First-principles data

- Rh(acac)(CO)2* → Rh(CH3C(O)CHC(CH2)O)(CO)2* + H* on Rh(211) with 11.2 preadsorbed B atoms per nm², 1.78 nm² cell, acac: acetylacetonate: rev-vdW-DF2 length of the breaking C-H bond in the transition state 1.49 Å, transition-state imaginary-mode wavenumber with immobile slab atoms, sign dropped 878 cm-1, net QTAIM charge on the adsorbate in the transition state -0.42 e, zero-point energy correction to the forward activation energy -0.16 eV